| crystal | space group | functional | spectral reflectance R(λ) at 450 nm [%] | spectral reflectance R(λ) at 550 nm [%] | spectral reflectance R(λ) at 633 nm [%] | spectral reflectance R(λ) at 650 nm [%] |
|---|---|---|---|---|---|---|
| Sr2Cu3Si | Pmm2 | r2SCAN | 52 | 58 | 57 | 57 |
| Ba2SrGe6 | Immm | r2SCAN | 41 | 36 | 36 | 35 |
| Mg5Pd4In | P4/mmm | r2SCAN | 63 | 73 | 74 | 74 |
| CaAg2BiSb | P4/nmm | r2SCAN+rVV10 | 50 | 43 | 42 | 41 |
| Lu4AsS3 | I4/mmm | r2SCAN | 12 | 36 | 73 | 77 |
| Mn2VAl | P4/mmm | r2SCAN | 52 | 47 | 45 | 46 |
| Pd4S | P-421c | r2SCAN | 46 | 44 | 50 | 51 |
| MgCuAgAl | F-43m | r2SCAN | 75 | 65 | 59 | 57 |
| Sc6PdAs2S3 | C2/m | r2SCAN | 31 | 35 | 35 | 35 |
| Ag4Cl5 | P-1 | r2SCAN+rVV10 | 9 | 8 | 7 | 7 |
| TaMnNi2 | P4/mmm | r2SCAN | 58 | 59 | 55 | 56 |
| SrCu2Ga3 | P6/mmm | r2SCAN | 58 | 58 | 67 | 69 |
| NbNiRhCu | I-4m2 | r2SCAN | 54 | 58 | 58 | 58 |
| ω-zirconium | - | r2SCAN | 58 | 57 | 57 | 56 |
| BaZn2Ga6 | P4/mmm | r2SCAN | 77 | 75 | 73 | 73 |
| β-thorium | - | r2SCAN | 74 | 76 | 74 | 76 |
| CrIrPt2 | P4/mmm | r2SCAN | 64 | 58 | 63 | 63 |
| NaCdIn2 | Cmcm | r2SCAN | 70 | 68 | 67 | 67 |
| La3Zn2Si3 | Cmcm | r2SCAN | 44 | 45 | 47 | 48 |
| BaCu2Ga | R-3m | r2SCAN | 43 | 61 | 62 | 60 |
| PtTe2Se2 | C2/m | r2SCAN+rVV10 | 42 | 47 | 48 | 48 |
| Y5Sn13 | Immm | r2SCAN | 61 | 63 | 66 | 67 |
| V2Si | Pnma | r2SCAN | 54 | 55 | 56 | 56 |
| NbW2Ir3 | P4/mmm | r2SCAN | 58 | 58 | 56 | 55 |